DFT results

compound & space group & system & functional & remark & result \\
\hline
reaction Ti(N(CH3)2)2Cl2* → Ti(CH3NCH2)(N(CH3)2)Cl2* + H* on Al-terminated γ-TiAl(110) precovered with 7.3 Cl per nm² & - & in-plane cell area 1.37 nm² & r2SCAN+rVV10//rev-vdW-DF2 & the same calculation in rev-vdW-DF2 missed its lab check on clean surfaces' barriers; the layer has a lower arrangement that the search missed; the barrier may be too high, as the path starts above the reactants' lowest state; the surface itself rearranges; counts from the reactant's rearranged layer; the top may be too high, as its layer is in a higher form than the reactant's; the search may have missed a lower arrangement of the layer; may include a further rebuilding of the surface; the layer is metastable; the barrier may be too low, as DFT didn't follow the whole path; any barrier to entering the layer is left out; the slab's lower magnetic state isn't used & energy of the transition state relative to the gas-phase reactant -0.10 eV \\
P42/nmc-phase HfO$_2$ whose cation sites are 6.25% Gd and whose O sites are 1.56% vacant, the vacancies compensating the dopant & - & in-plane cell vectors of the polar phase's (001) plane scaled by 0% biaxial strain, own orientation of lowest energy, one special quasi-random Hf$_{30}$Gd$_2$O$_{63}$ cell & r2SCAN+rVV10 & the tetragonal cell is distorted, and is tetragonal only on average & volume per cation site 33.66 Å³; mean in-plane stress (positive if tensile) 0.5 GPa \\
amorphous-state HfOF$_2$ & - & reaction Hf* + F* + SiI4(g) → HfI* + SiFI3(g) at a top Hf atom (originally bonded to 6 F), surface area of 1.39 nm² per cell & r2SCAN+rVV10 & not checked against measurements; one site of one small amorphous model & reaction energy of the ligand's uptake -0.14 eV \\
hexagonal InN (P63mc) in which Si substitutes for 1.39% of the In (dopant concentration 4.5×10²⁰ cm⁻³) & - & periodic charge-neutral doping, pristine r2SCAN lattice constants, SOC not included & LAK on r2SCAN geometries & not checked against measurements & Fermi level above the conduction band edge (undoped host with as many electrons in jellium) 1.181 eV \\
hydroxylated anatase TiO2(001), with 4.7 terminal OH per nm² & - & Ti atom (in C9H24N3Ti; bonded to 3 N, and to O of the surface) of the adsorbed product of the step O-H* + Ti(NEtMe)4 → O-Ti(NEtMe)3* + HNEtMe, coverage 0.78 per nm² & HSE06 ΔSCF on r2SCAN+rVV10 geometries & its lab check passed, but had no case like this; the real surface's full reconstruction is left out; its calibration, in a metal, may not carry over; the product may have lower forms; less sure for a transition metal in a compound & core-level Ti 2p3/2 binding energy (from the vacuum level of the adsorbate-free surface, calibrated to one measured line) 460.86 eV \\
single Ti adatom at an A step (with a square microfacet) of Au(111) & - & - & RPBE & the same calculation in r2SCAN+rVV10 missed its lab check on barriers; a lower route may have been missed; the adatom is metastable, as it's lower once it enters or rearranges the surface; it may sink or react before it hops & hopping barrier on the upper terrace 0.087 eV; barrier for descending the step by a hop, from its upper edge 0.607 eV; Ehrlich-Schwoebel barrier by a hop (descent saddle less terrace saddle) 0.520 eV \\
CF$_3$C(O)$_2$CHC(CF$_3$)O decomposition (CF$_3$C(O)$_2$CHC(CF$_3$)O* → hfac* + O*) on Ir(100) & - & hfac: hexafluoroacetylacetonate & RPBE//rev-vdW-DF2 & - & activation barrier from the adsorbed reactant 0.35 eV \\
RhSi & Pnma & Nb on Si's site & r2SCAN & - & Bader charge of Nb 1.48 e; magnetic moment of Nb 0 μB; relaxation volume 8.7 Å³; shortest Nb-Rh distance 2.46 Å; shortest Nb-Si distance 2.77 Å \\
bare Ge(100), with buckled dimers (p(2×2)) & - & band of the antisymmetric C-H stretch of CH2 bonded to C and N (the lower in wavenumber of 2 such; one mode per cell) at the reacting site after the step Hf(NEtMe)4 → Hf(NEtMe)3* + NEtMe*, 1.3 nm² cell & rev-vdW-DF2 & the product may have lower forms & mean length of the stretching bonds 1.112 Å \\
Ge dangling bond backed by two Si and one Ge near the interface of SiO$_2$ on relaxed Si$_{0.75}$Ge$_{0.25}$(001) & - & 1.4 Å into the Si0.75Ge0.25 from interface 1, total charge +1, reaction: Ge-H + H on an anion → bare Ge + H2 & HSE06 & one path at one site in one model; this method missed its lab check & energy of the transition state relative to the neutral dangling bond alone, H2 in the gas and a hole at the valence edge of Si0.75Ge0.25 0.39 eV; energy of the final state relative to the neutral dangling bond alone, H2 in the gas and a hole at the valence edge of Si0.75Ge0.25 0.05 eV \\
β-gallium oxide & - & Rh dopant on a Ga site (Rh$_{\mathrm{Ga}}$), charge +2, spin 1, on the Ga site with 6 O at a mean 2.00 Å, about Cs symmetry, nucleus: Ga with 6 O at 1.91 to 2.10 Å, 3.12 Å from the atom with the most spin, mean of 2 alike & r2SCAN on HSE06 geometries & the isotropic part lacks core polarization; in a test radical the isotropic part was over 25% off the all-electron value & isotropic ⁶⁹Ga hyperfine coupling a -13.7 MHz; axial ⁶⁹Ga hyperfine coupling b (A∥ = a + 2b) 0.31 MHz \\
rupture of the Si–N linkage of Si(NHSiH$_3$)(NH$_2$)$_2$-NH$_2$, a molecular model of silicon nitride, by F⁻ together with NH$_4$⁺ in aqueous medium & - & associative reaction path, 1 M etchant as a preformed complex, 3 added explicit waters & ωB97M-V/SMD//B3LYP-D4 & this method missed its lab check; ωB97M-V's Si-N barriers are far below those from measured etch rates & Gibbs energy barrier at 25 °C (largest rise from the reactants or any minimum reached first) 36.1 kJ/mol; log10 of the Eyring rate per bond in s⁻¹ (25 °C, 1 mol/L of preassociated etchant) 6.5 \\
ordered Hf$_{0.5}$Zr$_{0.5}$O$_2$ & No. 7 & F dopant on an O site paired with a N dopant on an O site (F$_{\mathrm{O}}$–N$_{\mathrm{O}}$), polar orthorhombic phase, Hf and Zr in alternate (001) planes, charge +1, spin 1/2, on the O site with 1 Hf and 2 Zr at a mean 2.11 Å and the O site with 2 Hf and 1 Zr at a mean 2.11 Å, about C1 symmetry, nucleus: O with 2 Hf at 2.14 to 2.23 Å and 2 Zr at 2.14 to 2.26 Å, 2.79 Å from the atom with the most spin & HSE06 & this charge is never the stable one & principal ¹⁷O hyperfine value (smallest in size) -6.44 MHz; principal ¹⁷O hyperfine value (middle in size) -6.51 MHz; principal ¹⁷O hyperfine value (largest in size) -19.0 MHz; core-polarization part of the isotropic ¹⁷O hyperfine coupling 3.13 MHz \\
amorphous gallium-zinc oxide (2:1 Ga:Zn) & - & Ga atom (bonded to 5 O; to 4 O without the defect; 2.60 Å from the defect) at interstitial H (charge +1; as a hydroxyl; nearest metals Ga at 2.3 Å, Ga at 2.6 Å, Ga at 2.7 Å, Ga at 3.1 Å and Ga at 3.3 Å) & HSE06 on r2SCAN geometries & such values missed their lab check; a learned potential made the glass; includes a lasting rearrangement of the glass & quadrupole coupling C_Q of ⁷¹Ga -24.6 MHz \\
the reaction HCOOH* → COOH* + H* on Ru(10-15) precovered with 1.8 acac per nm² & - & 1.69 nm² cell, acac: acetylacetonate & optB88-vdW//rev-vdW-DF2 & the same calculation in rev-vdW-DF2 missed its lab check on clean surfaces' barriers; the clean surface was searched harder than the layer; the saddle is mainly another motion than the bond's breaking; the clean surface's value is doubtful; the clean surface's cell may differ in width & energy of the transition state less that on the clean surface, both relative to the gas -0.16 eV \\
cubic yttrium oxide & - & Hf dopant on an Y site (Hf$_{\mathrm{Y}}$), on Y bonded to 6 O at 2.28 Å on average, magnetization 1 μB per cell at charge 0 and 0 μB per cell at charge -1, not the lowest-energy form at charge 0 & HISS & a lower electronic state was found; such values missed their lab check & vertical photoionization energy (electron release from charge -1) 1.68 eV \\